chalcopyrite cadmium tin diarsenide, -1% uniaxial strain along [100] / optPBE-vdW / volume: 30 Å³/atom